Computed values

[LAK on r²SCAN geometries] reduced-density amorphous InGaZnO4 (ρ = 5.53 g cm⁻³), In atom (bonded to 6 O; 3.68 Å from the defect) at an O vacancy holding two H (charge 0; as two H on metals; the missing O was bonded to 3 In and 1 Ga; nearest metals Ga at 1.9 Å, In at 2.3 Å, In at 2.4 Å, In at 2.8 Å and In at 3.6 Å) (remark: such values missed their lab check, which had only other elements; a learned potential made the glass; includes a lasting rearrangement of the glass): quadrupole coupling C_Q of ¹¹⁵In = -202 MHz